Relaxed structures from a DFT study of these cases:
- an O vacancy with added F near the interface of amorphous La2O3 on amorphous SiO2
- an O vacancy near the interface of amorphous La2O3 on amorphous SiO2

They can include metastable forms and reference structures, such as a clean host or a free molecule. Learned potentials proposed many of the starting structures, and made any amorphous part.

A periodic cell (FLa36O124Si35, charge -1), relaxed in r2SCAN:
196
Lattice="11 0 0 0 11 0 0 0 26.0342" pbc="T T T"
La 4.858 10.466 0.049
Si 1.366 3.858 0.086
O 4.552 5.789 0.05
O 0.907 8.143 0.331
O 5.709 8.117 0.291
La 1.319 0.811 0.483
O 7.386 10.826 0.565
O 9.94 0.425 0.803
La 8.702 2.965 0.75
O 2.747 3.338 0.837
La 10.325 6.382 0.861
O 0.112 3.308 0.959
O 2.98 10.355 1.121
La 2.794 7.057 1.382
O 6.074 3.282 1.521
O 8.768 4.976 2.163
La 7.229 9.001 2.45
O 5.367 10.588 2.441
O 0.892 6.09 2.578
O 9.506 8.337 2.596
La 6.43 5.327 2.723
O 8.578 2.034 2.844
O 4.081 5.746 2.939
O 1.281 0.894 2.953
La 10.028 0.021 3.28
La 2.707 3.838 3.29
La 6.316 1.58 3.394
O 2.681 8.284 3.413
La 3.142 10.598 3.486
O 6.375 7.507 4.012
O 4.007 2.198 4.115
La 9.619 3.908 4.18
La 0.186 7.572 4.199
O 7.903 10.269 4.38
O 6.912 4.06 4.508
O 0.982 3.665 4.843
O 0.288 9.839 4.938
O 10.111 1.654 5.024
La 4.006 7.143 4.964
O 3.566 4.926 5.611
O 9.984 5.783 5.619
O 6.304 1.436 5.745
La 1.25 1.502 5.727
O 3.002 10.665 5.983
O 1.791 7.349 6.102
La 7.422 8.519 6.054
La 5.319 3.483 6.178
La 8.444 0.984 6.434
La 1.427 5.108 6.749
O 5.267 8.166 6.858
La 1.291 9.428 7.072
O 8.731 3.08 7.574
O 7.374 10.289 7.633
O 1.517 2.757 7.692
La 4.856 10.541 7.681
O 10.58 0.188 7.763
La 8.804 5.593 7.773
O 8.881 7.916 7.796
O 6.266 4.945 8.056
O 5.015 2.003 8.299
O 10.914 5.202 8.599
O 2.8 9.925 8.669
O 2.906 5.385 8.848
La 4.842 6.785 9.035
La 10.573 2.74 9.146
La 9.291 9.811 9.168
La 7.016 2.946 9.264
La 3.166 2.934 9.375
O 5.192 9.123 9.794
O 8.859 1.347 10.056
O 8.559 4.529 10.13
La 1.174 6.051 10.437
O 0.142 8.562 10.513
O 1.139 3.645 10.72
O 2.634 1.213 10.922
La 2.857 9.805 10.887
O 6.14 6.569 11.107
O 3.202 7.27 11.121
O 8.509 9.812 11.431
O 4.162 3.81 11.525
O 6.523 2.414 11.579
La 6.38 8.845 11.686
La 8.044 5.342 12.128
La 8.51 1.135 12.255
Si 5.38 3.183 12.417
O 4.857 10.548 12.418
La 1.992 2.583 12.578
O 10.659 6.242 12.633
La 10.307 8.744 12.654
La 4.254 6.106 12.792
O 0.007 1.445 13.003
O 1.583 9.706 13.078
O 5.998 4.451 13.198
O 1.952 5.061 13.175
O 8.842 3.36 13.256
O 4.612 2.088 13.395
O 8.201 7.59 13.361
Si 4.77 0.481 13.708
Si 0.58 5.622 13.821
O 5.697 7.709 13.893
O 9.527 10.674 14.039
Si 10.618 0.781 14.446
O 3.386 0.185 14.504
Si 2.085 10.2 14.519
O 6.162 0.341 14.578
Si 7.151 7.742 14.6
Si 9.47 3.491 14.73
O 10.776 4.482 14.668
O 0.959 6.841 14.888
O 0.913 0.121 15.208
O 9.969 2.042 15.296
O 3.53 6.349 15.408
O 2.521 8.89 15.381
O 7.389 9.146 15.391
O 8.309 4.106 15.7
O 7.439 6.585 15.707
Si 2.233 7.352 15.751
Si 6.753 10.536 15.88
O 5.665 4.758 16.167
Si 7.257 5.136 16.382
Si 4.231 5.374 16.579
O 7.857 0.414 16.676
O 3.126 4.221 16.851
O 5.495 10.275 16.857
O 2.076 7.298 17.359
O 0.967 2.942 17.844
O 4.445 6.338 17.86
Si 8.3 1.171 18.036
O 7.605 5.164 17.976
O 9.904 1.369 18.14
O 7.56 2.603 18.167
Si 2.424 3.567 18.177
Si 3.335 7.407 18.407
O 3.944 8.885 18.394
Si 5.192 9.888 18.394
O 3.438 2.404 18.637
Si 10.746 2.569 18.85
Si 8.094 3.94 18.931
O 9.717 3.825 19.021
O 6.528 9.176 19.033
O 4.809 0.216 19.215
O 2.141 4.744 19.241
O 7.855 0.364 19.353
Si 3.822 1.351 19.812
O 2.913 7.04 19.89
Si 7.589 9.932 20.009
O 2.478 0.596 20.323
O 0.318 2.144 20.304
O 9.034 9.226 20.253
O 7.485 4.059 20.418
Si 2.643 5.564 20.552
O 4.629 2.149 20.965
Si 1.138 1.009 21.144
O 4.054 5.036 21.147
F 2.53 3.292 21.234
O 0.302 8.168 21.21
O 0.1 10.762 21.16
Si 10.267 9.405 21.323
O 6.795 10.142 21.398
O 1.548 5.93 21.722
Si 4.185 3.516 21.811
Si 7.27 3.808 22.005
Si 1.341 7.461 22.24
O 2.845 8.126 22.27
O 7.939 2.374 22.468
O 5.731 3.813 22.456
O 1.605 1.36 22.662
O 8.023 4.996 22.814
O 9.553 9.401 22.769
Si 6.287 10.082 22.897
O 4.738 9.684 23.137
O 3.559 3.213 23.343
Si 3.855 8.359 23.482
O 6.363 0.528 23.616
O 7.16 9.001 23.723
Si 2.451 2.101 23.83
O 0.813 7.731 23.752
Si 7.54 1.645 23.862
O 4.896 7.188 23.86
Si 8.742 8.682 23.938
O 8.975 7.103 24.017
Si 8.275 5.647 24.262
O 8.792 0.839 24.54
O 1.335 2.895 24.743
O 0.913 10.296 24.781
O 3.332 1.223 24.886
O 6.999 2.685 24.946
O 3.016 8.647 24.859
Si 1.306 8.783 24.948
O 6.868 5.952 25.061
O 9.206 4.849 25.269
Si 5.525 6.84 25.34
O 9.15 9.291 25.38
La 4.874 3.525 25.598
O 1.377 5.434 25.91
Si 8.816 10.826 25.857

A periodic cell (FLa36O124Si35, charge -1), relaxed in r2SCAN:
196
Lattice="11 0 0 0 11 0 0 0 26.0342" pbc="T T T"
La 4.89 10.52 0.078
O 5.677 8.164 0.287
O 0.967 8.304 0.388
La 1.348 0.998 0.486
O 7.409 10.899 0.572
La 8.711 3.061 0.725
O 0.113 3.327 0.671
O 9.975 0.507 0.813
O 2.707 3.438 0.804
La 10.322 6.514 0.87
O 3.014 10.557 1.123
La 2.813 7.064 1.382
O 6.087 3.315 1.495
O 8.8 5.012 2.158
O 9.515 8.293 2.536
La 7.247 9.03 2.469
O 5.389 10.602 2.46
O 0.902 6.127 2.56
O 8.611 2.105 2.816
La 6.458 5.367 2.757
O 4.098 5.742 2.913
O 1.297 1.037 2.955
La 10.061 0.088 3.273
La 2.702 3.844 3.327
La 6.358 1.595 3.402
O 2.734 8.321 3.388
La 3.128 10.658 3.497
O 6.388 7.519 4.007
O 4.058 2.221 4.08
La 9.588 3.937 4.235
La 0.196 7.587 4.205
O 7.945 10.282 4.359
O 6.941 4.103 4.518
O 0.977 3.688 4.887
O 0.359 9.867 4.867
O 10.096 1.67 5.03
La 4.009 7.156 4.96
O 3.57 4.923 5.596
O 9.971 5.831 5.627
O 6.36 1.483 5.725
La 1.22 1.525 5.792
O 3.01 10.701 5.987
O 1.803 7.349 6.085
La 7.407 8.526 6.082
La 5.326 3.49 6.199
La 8.469 0.98 6.484
La 1.449 5.116 6.805
O 5.248 8.175 6.838
La 1.315 9.443 7.061
O 8.746 3.093 7.561
O 7.35 10.286 7.64
O 10.587 0.116 7.698
O 1.482 2.76 7.747
La 4.844 10.52 7.726
La 8.803 5.593 7.802
O 8.839 7.909 7.821
O 6.283 4.929 8.052
O 4.999 2.002 8.295
O 10.921 5.222 8.638
O 2.757 10.01 8.693
O 2.911 5.345 8.872
La 4.835 6.737 9.086
La 10.548 2.806 9.235
La 9.31 9.781 9.188
La 7.012 2.923 9.26
La 3.138 2.862 9.45
O 5.146 9.081 9.78
O 8.848 1.312 10.033
O 8.584 4.469 10.131
La 1.199 6.02 10.515
O 0.124 8.548 10.52
O 1.146 3.611 10.767
La 2.832 9.79 10.922
O 2.646 1.192 11.03
O 6.149 6.516 11.096
O 3.215 7.228 11.164
O 8.48 9.781 11.418
O 6.51 2.417 11.563
O 4.124 3.779 11.593
La 6.354 8.787 11.688
La 8.02 5.298 12.144
La 8.488 1.091 12.244
Si 5.37 3.147 12.447
O 4.855 10.492 12.417
O 10.543 6.207 12.636
La 2.017 2.588 12.707
La 10.263 8.701 12.667
La 4.203 6.052 12.904
O 0.037 1.393 13.009
O 1.856 5.107 13.092
O 1.544 9.632 13.065
O 8.839 3.288 13.225
O 5.988 4.418 13.224
O 8.125 7.57 13.323
O 4.641 2.013 13.399
Si 4.758 0.41 13.72
Si 0.496 5.607 13.813
O 5.634 7.708 13.896
O 9.504 10.639 14.014
Si 10.619 0.72 14.435
O 3.354 0.11 14.484
Si 2.069 10.098 14.509
O 6.134 0.241 14.608
O 10.747 4.42 14.644
Si 7.096 7.688 14.589
Si 9.442 3.424 14.712
O 0.846 6.823 14.883
O 0.889 0.013 15.208
O 9.963 1.982 15.284
O 2.538 8.762 15.313
O 3.327 6.095 15.423
O 7.4 9.062 15.413
O 7.372 6.466 15.608
O 8.256 4.015 15.654
Si 2.177 7.237 15.743
O 3.275 3.563 15.915
Si 6.753 10.448 15.901
O 5.629 4.606 16.253
Si 7.185 5.045 16.344
Si 4.085 5.074 16.646
O 7.861 0.356 16.667
O 5.511 10.142 16.89
Si 2.732 3.105 17.377
O 2.027 7.289 17.352
O 1.136 2.831 17.54
O 4.523 6.475 17.555
O 7.686 5.144 17.901
Si 8.392 1.117 17.996
O 3.292 4.485 18.049
O 10.009 1.289 18.067
O 3.459 1.838 18.106
O 7.696 2.568 18.171
Si 3.37 7.301 18.305
Si 5.238 9.718 18.421
O 3.941 8.796 18.53
Si 10.935 2.541 18.581
O 9.941 3.826 18.634
Si 8.33 3.945 18.767
O 6.609 9.055 19.037
O 4.928 0.04 19.297
O 7.929 0.307 19.308
Si 3.792 1.149 19.523
F 1.204 4.806 19.792
O 2.868 6.832 19.765
Si 7.632 9.89 19.98
O 0.523 2.205 20.07
O 2.468 0.462 20.166
O 7.99 4.125 20.336
O 9.078 9.203 20.253
O 4.39 2.195 20.611
Si 2.311 5.584 20.588
Si 1.184 1.032 20.978
O 3.53 4.64 20.991
O 0.046 10.899 21.125
O 0.356 8.31 21.244
Si 10.274 9.502 21.318
O 6.844 10.135 21.37
Si 4.404 3.457 21.599
Si 7.517 3.907 21.847
O 5.902 3.937 21.905
O 1.562 6.106 21.935
Si 1.363 7.658 22.327
O 2.862 8.317 22.262
O 1.73 1.551 22.429
O 8.056 2.482 22.444
O 8.049 5.11 22.777
O 9.561 9.542 22.763
Si 6.335 10.183 22.867
O 3.783 3.11 23.064
O 4.781 9.825 23.135
O 6.426 0.667 23.497
Si 3.877 8.521 23.479
Si 2.571 2.174 23.681
Si 7.584 1.771 23.828
O 4.884 7.31 23.824
O 0.825 7.944 23.818
O 7.184 9.137 23.762
Si 8.769 8.801 23.933
O 8.992 7.22 23.969
Si 8.287 5.767 24.23
O 1.555 3.147 24.522
O 8.799 0.975 24.578
O 3.372 1.323 24.807
O 6.977 2.837 24.848
O 0.962 10.478 24.802
O 3.059 8.815 24.867
O 6.868 6.074 24.991
Si 1.351 8.969 25.016
O 9.199 4.978 25.255
Si 5.509 6.915 25.298
O 9.202 9.399 25.371
La 4.851 3.548 25.671
O 1.381 5.571 25.863
Si 8.844 10.923 25.872
Si 1.399 3.987 25.972
O 4.539 5.831 25.994

A periodic cell (FLa36O124Si35, net moment 1 μB), relaxed in r2SCAN:
196
Lattice="11 0 0 0 11 0 0 0 26.0342" pbc="T T T"
Si 1.414 3.937 0.028
O 4.564 5.832 0.035
La 4.851 10.486 0.046
O 5.759 8.138 0.298
O 0.957 8.243 0.424
La 1.369 0.936 0.532
O 7.424 10.958 0.625
La 8.738 3.034 0.667
O 9.996 0.511 0.817
O 0.128 3.347 0.821
La 10.352 6.45 0.807
O 2.743 3.412 0.878
O 3.01 10.485 1.177
La 2.809 7.02 1.391
O 6.082 3.27 1.522
O 8.765 5.053 2.112
La 7.249 8.978 2.374
O 5.405 10.555 2.434
O 0.885 6.047 2.581
O 9.524 8.397 2.608
O 8.675 2.111 2.764
La 6.473 5.296 2.788
O 4.099 5.689 2.956
O 1.388 1.02 3.074
La 10.062 0.037 3.268
La 6.47 1.516 3.258
La 2.756 3.791 3.361
O 2.709 8.28 3.414
La 3.195 10.599 3.531
O 6.405 7.496 3.987
La 9.709 3.948 4.1
O 4.234 2.183 4.229
La 0.201 7.576 4.184
O 7.905 10.416 4.279
O 7.023 3.944 4.537
O 1.032 3.647 4.858
O 0.272 9.84 4.934
O 10.043 1.697 5.013
La 4.014 7.146 4.967
O 5.928 1.203 5.616
O 3.608 4.891 5.614
O 10.029 5.782 5.597
La 1.155 1.458 5.806
La 7.394 8.63 5.994
O 2.91 10.682 5.999
O 1.815 7.35 6.1
La 5.367 3.539 6.204
La 8.394 1.096 6.412
La 1.431 5.103 6.769
O 5.245 8.258 6.786
La 1.235 9.384 7.092
O 10.45 0.269 7.624
O 8.606 3.119 7.558
O 7.339 10.4 7.563
O 1.454 2.772 7.731
La 8.785 5.646 7.731
O 8.833 7.981 7.704
La 4.784 10.565 7.658
O 6.263 5.022 8.015
O 5.04 2.08 8.241
O 10.89 5.245 8.58
O 2.722 9.966 8.662
O 2.893 5.372 8.839
La 4.817 6.809 9.047
La 9.235 9.866 9.124
La 10.513 2.831 9.182
La 6.976 3.019 9.319
La 3.131 2.915 9.386
O 5.152 9.143 9.761
O 8.831 1.377 10.027
O 8.565 4.564 10.115
La 1.18 6.055 10.449
O 0.103 8.6 10.429
O 1.121 3.644 10.711
O 2.631 1.212 10.935
La 2.828 9.816 10.895
O 6.122 6.568 11.072
O 3.197 7.27 11.088
O 8.46 9.821 11.356
O 4.157 3.785 11.512
O 6.492 2.361 11.591
La 6.345 8.852 11.675
La 8.039 5.358 12.143
La 8.491 1.123 12.236
Si 5.359 3.152 12.424
O 4.833 10.532 12.453
La 1.977 2.583 12.608
O 10.637 6.245 12.629
La 10.273 8.743 12.592
La 4.245 6.091 12.79
O 0.041 1.374 12.996
O 1.948 5.086 13.094
O 1.546 9.615 13.058
O 8.889 3.342 13.172
O 5.998 4.431 13.171
O 8.17 7.617 13.284
O 4.581 2.075 13.41
Si 4.695 0.464 13.745
Si 0.585 5.614 13.794
O 5.685 7.676 13.861
O 9.47 10.646 13.966
Si 10.587 0.712 14.422
O 3.256 0.199 14.452
Si 2.027 10.122 14.506
O 10.832 4.404 14.596
Si 7.145 7.737 14.554
O 6.001 0.303 14.713
Si 9.497 3.45 14.662
O 0.97 6.795 14.883
O 9.933 1.988 15.245
O 0.817 10.976 15.211
O 7.365 9.14 15.335
O 3.535 6.28 15.412
O 2.544 8.832 15.353
O 8.329 4.088 15.595
O 7.501 6.569 15.62
Si 2.249 7.297 15.756
Si 6.646 10.441 15.946
O 5.717 4.765 16.116
Si 7.302 5.125 16.305
Si 4.236 5.251 16.546
O 3.245 3.971 16.642
O 7.738 0.333 16.738
O 5.435 9.99 16.918
O 2.057 7.243 17.349
O 1.086 2.652 17.629
O 7.702 5.14 17.88
O 4.348 6.119 17.902
Si 2.525 3.342 17.985
Si 8.286 1.094 18.058
O 9.904 1.219 18.101
O 7.611 2.562 18.178
O 3.518 2.151 18.491
Si 3.228 7.159 18.5
Si 5.189 9.626 18.479
O 3.982 8.587 18.621
Si 10.847 2.439 18.654
O 9.879 3.745 18.672
Si 8.276 3.921 18.786
O 2.308 4.525 18.994
O 6.596 9.033 19.081
O 4.828 10.988 19.27
O 7.835 0.312 19.391
Si 3.82 1.157 19.721
O 2.594 6.771 19.903
Si 7.61 9.867 20.038
O 0.42 2.097 20.146
O 2.46 0.458 20.259
O 7.863 4.127 20.332
O 9.067 9.203 20.3
F 0.545 4.833 20.499
Si 2.089 5.306 20.54
O 4.501 2.01 20.928
Si 1.155 0.978 21.064
O 3.381 4.45 21.14
O 0.084 10.791 21.231
O 0.322 8.179 21.307
Si 10.284 9.403 21.377
O 6.793 10.071 21.42
Si 4.369 3.4 21.755
Si 7.459 3.917 21.867
O 5.85 3.982 22.027
O 1.736 6.022 22.092
O 2.841 8.367 22.308
O 8.007 2.482 22.445
Si 1.403 7.541 22.353
O 1.713 1.532 22.506
O 8.062 5.115 22.769
O 9.544 9.473 22.814
Si 6.321 10.142 22.924
O 3.795 3.057 23.259
O 4.774 9.803 23.251
O 6.433 0.629 23.547
Si 3.86 8.479 23.519
Si 7.572 1.759 23.831
Si 2.55 2.106 23.774
O 7.171 9.094 23.817
O 4.884 7.275 23.862
O 0.839 7.891 23.853
Si 8.755 8.768 23.996
O 8.985 7.19 24.108
Si 8.287 5.72 24.241
O 8.804 0.987 24.595
O 1.514 3.029 24.657
O 3.34 1.223 24.893
O 6.973 2.822 24.863
O 3.064 8.748 24.938
O 0.965 10.424 24.872
O 6.855 5.975 25.007
Si 1.349 8.904 25.039
O 9.224 4.909 25.232
Si 5.536 6.885 25.32
O 9.17 9.399 25.429
La 4.865 3.565 25.652
O 1.411 5.517 25.896
Si 8.847 10.938 25.891

A periodic cell (FLa36O124Si35, net moment 1 μB), relaxed in r2SCAN:
196
Lattice="11 0 0 0 11 0 0 0 26.0342" pbc="T T T"
La 4.903 10.455 0.017
Si 1.435 3.912 0.057
O 4.636 5.781 0.052
O 5.809 8.102 0.278
O 0.982 8.184 0.357
La 1.403 0.892 0.468
O 7.474 10.886 0.623
La 8.789 2.997 0.677
O 10.047 0.445 0.814
La 10.369 6.439 0.827
O 0.175 3.326 0.898
O 2.794 3.394 0.856
O 3.056 10.471 1.121
La 2.837 6.987 1.369
O 6.103 3.231 1.503
O 8.778 5.023 2.12
La 7.272 8.948 2.384
O 5.43 10.533 2.404
O 0.912 6.034 2.584
O 9.556 8.367 2.594
O 8.695 2.071 2.763
La 6.474 5.259 2.757
O 1.406 0.975 3.039
O 4.107 5.668 2.954
La 10.089 0.02 3.262
La 6.482 1.497 3.251
La 2.761 3.769 3.336
O 2.728 8.267 3.389
La 3.212 10.582 3.503
O 6.417 7.468 3.991
La 9.721 3.931 4.1
O 4.243 2.168 4.217
La 0.222 7.559 4.186
O 7.918 10.386 4.282
O 7.029 3.911 4.516
O 1.05 3.627 4.852
O 0.279 9.821 4.942
O 10.066 1.681 5.01
La 4.028 7.132 4.955
O 5.931 1.184 5.612
O 3.618 4.882 5.615
O 10.05 5.766 5.597
La 1.175 1.449 5.809
La 7.396 8.622 6.003
O 2.922 10.665 5.974
O 1.83 7.343 6.098
La 5.375 3.527 6.19
La 8.408 1.087 6.404
La 1.442 5.094 6.765
O 5.245 8.251 6.788
La 1.241 9.378 7.084
O 10.449 0.27 7.63
O 8.616 3.114 7.556
O 7.344 10.402 7.564
La 4.782 10.567 7.648
O 1.459 2.768 7.733
La 8.794 5.647 7.728
O 8.844 7.981 7.712
O 6.269 5.023 8.009
O 5.035 2.085 8.238
O 10.894 5.243 8.579
O 2.708 10.019 8.656
O 2.889 5.375 8.846
La 4.815 6.806 9.047
La 9.236 9.873 9.133
La 10.515 2.828 9.18
La 6.978 3.028 9.31
La 3.131 2.916 9.392
O 5.131 9.14 9.755
O 8.826 1.392 10.039
O 8.559 4.58 10.117
O 0.104 8.637 10.443
La 1.17 6.058 10.455
O 1.11 3.663 10.721
O 2.603 1.228 10.945
La 2.792 9.826 10.889
O 6.111 6.584 11.078
O 3.175 7.28 11.098
O 8.443 9.838 11.366
O 4.13 3.813 11.517
O 6.474 2.399 11.586
La 6.322 8.871 11.672
La 8.017 5.382 12.142
La 8.469 1.148 12.244
Si 5.338 3.183 12.423
O 4.798 10.553 12.43
La 1.955 2.602 12.613
La 10.255 8.769 12.608
O 10.641 6.285 12.654
La 4.218 6.116 12.809
O 10.999 1.411 12.993
O 1.93 5.098 13.141
O 1.526 9.643 13.076
O 8.842 3.377 13.198
O 5.972 4.459 13.179
O 8.152 7.635 13.315
O 4.562 2.097 13.402
Si 4.677 0.484 13.724
Si 0.569 5.645 13.832
O 5.66 7.711 13.861
O 9.453 10.672 13.983
Si 10.561 0.752 14.426
O 3.252 0.218 14.457
Si 2.008 10.161 14.52
O 10.783 4.451 14.625
Si 7.112 7.757 14.572
O 6.004 0.317 14.666
Si 9.455 3.487 14.684
O 0.958 6.814 14.936
O 0.808 0.042 15.211
O 9.906 2.024 15.25
O 3.531 6.353 15.434
O 2.497 8.882 15.395
O 7.322 9.152 15.374
O 8.293 4.112 15.638
O 7.438 6.584 15.644
Si 2.23 7.343 15.805
Si 6.615 10.481 15.935
O 5.667 4.767 16.145
Si 7.253 5.143 16.339
Si 4.215 5.333 16.581
O 7.709 0.376 16.721
O 3.143 4.127 16.738
O 5.383 10.105 16.911
O 2.074 7.284 17.404
O 1.012 2.764 17.691
O 7.641 5.172 17.923
O 4.388 6.216 17.916
Si 8.248 1.145 18.035
O 9.86 1.301 18.05
Si 2.43 3.472 18.061
O 7.559 2.605 18.159
Si 3.269 7.244 18.546
Si 5.151 9.758 18.479
O 3.47 2.328 18.553
O 3.953 8.711 18.631
Si 10.768 2.49 18.697
O 9.805 3.805 18.801
Si 8.188 3.945 18.835
O 2.113 4.634 19.105
O 6.561 9.141 19.055
O 4.794 0.132 19.261
O 7.84 0.375 19.389
Si 3.792 1.299 19.753
O 2.754 6.792 19.965
Si 7.61 9.922 20.017
O 0.28 2.099 20.182
O 2.433 0.59 20.266
O 9.064 9.241 20.262
O 7.716 4.072 20.377
Si 2.435 5.238 20.644
O 4.484 2.157 20.947
Si 1.112 1.041 21.093
O 4.017 4.886 21.059
O 0.352 8.227 21.219
O 0.08 10.811 21.223
F 1.941 3.742 21.276
Si 10.289 9.427 21.337
O 6.817 10.101 21.413
Si 4.455 3.539 21.802
O 1.513 5.96 21.86
Si 7.52 3.822 21.951
Si 1.396 7.509 22.24
O 2.903 8.184 22.272
O 5.958 3.802 22.356
O 8.126 2.386 22.466
O 1.658 1.469 22.573
O 8.195 5.032 22.779
O 9.568 9.427 22.784
Si 6.345 10.097 22.918
O 3.652 3.257 23.212
O 4.798 9.723 23.211
Si 3.903 8.384 23.49
O 6.461 0.57 23.582
Si 2.522 2.177 23.742
Si 7.639 1.676 23.846
O 0.869 7.832 23.761
O 7.205 9.034 23.784
O 4.936 7.198 23.858
Si 8.79 8.718 23.971
O 9.037 7.143 24.078
Si 8.36 5.671 24.245
O 8.867 0.888 24.587
O 1.456 2.999 24.689
O 3.405 1.313 24.819
O 1.01 10.36 24.823
O 7.065 2.739 24.892
O 3.089 8.673 24.89
O 6.915 5.923 24.989
Si 1.377 8.835 24.97
O 9.289 4.882 25.261
Si 5.596 6.832 25.318
O 9.21 9.327 25.413
La 4.92 3.511 25.591
O 1.433 5.491 25.908
Si 8.898 10.863 25.892

A periodic cell (FLa36O124Si35, charge -1), relaxed in r2SCAN:
196
Lattice="11 0 0 0 11 0 0 0 26.0342" pbc="T T T"
La 4.843 10.513 0.063
O 5.692 8.153 0.302
O 0.921 8.284 0.385
La 1.327 0.958 0.509
O 7.381 10.936 0.572
La 8.691 3.044 0.736
O 9.941 0.535 0.826
O 0.103 3.329 0.768
O 2.712 3.424 0.83
La 10.315 6.488 0.843
O 2.982 10.488 1.152
La 2.786 7.105 1.375
O 6.082 3.341 1.519
O 8.786 5.027 2.16
La 7.232 9.05 2.44
O 5.372 10.617 2.464
O 0.888 6.141 2.562
O 9.495 8.337 2.559
O 8.584 2.108 2.843
La 6.454 5.395 2.751
O 4.094 5.782 2.92
O 1.29 1.013 2.986
La 10.037 0.087 3.276
La 2.705 3.885 3.308
La 6.331 1.614 3.386
O 2.696 8.333 3.406
La 3.135 10.65 3.5
O 6.38 7.553 4.003
O 4.037 2.255 4.105
La 9.594 3.954 4.206
La 0.183 7.609 4.188
O 7.928 10.303 4.367
O 6.931 4.138 4.528
O 0.971 3.717 4.851
O 0.322 9.884 4.893
O 10.101 1.693 5.027
La 4.003 7.179 4.955
O 3.563 4.958 5.595
O 9.969 5.838 5.623
La 1.24 1.54 5.726
O 6.34 1.495 5.716
La 7.421 8.542 6.048
O 3.004 10.712 6.002
O 1.79 7.375 6.082
La 5.317 3.511 6.174
La 8.449 1.003 6.444
La 1.429 5.142 6.758
O 5.266 8.183 6.847
La 1.294 9.456 7.059
O 8.728 3.108 7.56
O 7.363 10.305 7.623
O 10.592 0.191 7.734
O 1.509 2.783 7.69
La 4.851 10.532 7.709
La 8.795 5.612 7.779
O 8.865 7.932 7.794
O 6.263 4.953 8.057
O 5.014 2.01 8.283
O 10.91 5.223 8.605
O 2.796 9.881 8.673
O 2.907 5.379 8.845
La 4.838 6.785 9.037
La 10.567 2.768 9.143
La 9.297 9.815 9.156
La 7.01 2.948 9.255
La 3.159 2.921 9.374
O 5.192 9.126 9.79
O 8.865 1.338 10.018
O 8.56 4.516 10.125
La 1.186 6.041 10.449
O 0.149 8.556 10.503
O 1.14 3.628 10.715
O 2.636 1.19 10.918
La 2.835 9.781 10.899
O 6.141 6.555 11.094
O 3.215 7.254 11.115
O 8.499 9.804 11.397
O 4.17 3.774 11.517
O 6.517 2.357 11.563
La 6.372 8.835 11.683
La 8.049 5.327 12.126
La 8.526 1.117 12.22
Si 5.385 3.136 12.407
O 4.833 10.501 12.463
La 1.999 2.561 12.585
O 10.649 6.217 12.635
La 10.294 8.721 12.637
La 4.265 6.072 12.785
O 0.051 1.377 13.017
O 1.961 5.055 13.125
O 1.56 9.627 13.08
O 8.9 3.327 13.198
O 6.018 4.406 13.174
O 8.188 7.591 13.308
O 4.611 2.053 13.393
Si 4.712 0.448 13.742
Si 0.595 5.596 13.804
O 5.696 7.667 13.88
O 9.484 10.65 13.997
Si 10.6 0.717 14.443
O 3.28 0.2 14.474
Si 2.045 10.133 14.524
O 10.825 4.418 14.636
Si 7.156 7.722 14.566
O 6.024 0.287 14.705
Si 9.504 3.446 14.684
O 0.982 6.803 14.872
O 0.838 10.988 15.233
O 9.955 1.991 15.276
O 3.543 6.282 15.414
O 2.556 8.838 15.371
O 7.383 9.124 15.355
O 8.327 4.07 15.621
O 7.502 6.56 15.644
Si 2.257 7.299 15.751
Si 6.657 10.43 15.944
O 5.716 4.752 16.124
Si 7.301 5.114 16.316
Si 4.236 5.247 16.544
O 3.239 3.971 16.637
O 7.732 0.335 16.747
O 5.434 9.988 16.908
O 2.056 7.235 17.344
O 1.082 2.644 17.625
O 7.695 5.14 17.894
O 4.348 6.111 17.903
Si 2.517 3.343 17.979
Si 8.278 1.097 18.066
O 9.896 1.216 18.109
O 7.607 2.566 18.197
O 3.513 2.155 18.485
Si 3.227 7.154 18.493
Si 5.186 9.626 18.467
O 3.982 8.582 18.613
Si 10.844 2.436 18.651
O 9.88 3.746 18.664
Si 8.279 3.926 18.798
O 2.29 4.529 18.982
O 6.593 9.034 19.069
O 4.818 10.987 19.255
O 7.82 0.317 19.398
Si 3.811 1.155 19.713
O 2.591 6.77 19.895
Si 7.604 9.864 20.032
O 0.416 2.096 20.142
O 2.449 0.454 20.241
O 7.887 4.147 20.344
O 9.068 9.206 20.27
F 0.541 4.826 20.505
Si 2.083 5.307 20.536
O 4.493 2.006 20.917
Si 1.151 0.976 21.06
O 3.375 4.445 21.123
O 0.076 10.791 21.229
O 0.318 8.18 21.271
Si 10.276 9.4 21.359
O 6.792 10.051 21.415
Si 4.365 3.399 21.745
Si 7.458 3.935 21.875
O 5.846 3.987 21.994
O 1.737 6.035 22.08
Si 1.4 7.557 22.329
O 2.832 8.389 22.276
O 1.721 1.536 22.488
O 8.013 2.508 22.453
O 8.031 5.137 22.786
O 9.519 9.45 22.784
Si 6.311 10.165 22.917
O 3.798 3.062 23.245
O 4.758 9.838 23.22
O 6.425 0.661 23.506
Si 3.842 8.519 23.496
Si 7.565 1.778 23.834
Si 2.544 2.123 23.765
O 4.871 7.318 23.836
O 0.821 7.918 23.815
O 7.157 9.129 23.827
Si 8.738 8.778 23.993
O 8.947 7.199 24.118
Si 8.245 5.733 24.268
O 8.792 0.989 24.577
O 1.499 3.064 24.607
O 0.931 10.456 24.823
O 3.322 1.24 24.885
O 6.956 2.828 24.87
O 3.034 8.786 24.902
O 6.805 5.997 25.014
Si 1.318 8.939 25.004
O 9.164 4.922 25.271
Si 5.482 6.911 25.309
O 9.184 9.419 25.407
La 4.847 3.588 25.676
O 1.362 5.54 25.89
Si 8.819 10.946 25.876
Si 1.38 3.958 26.025
O 4.487 5.857 26.017
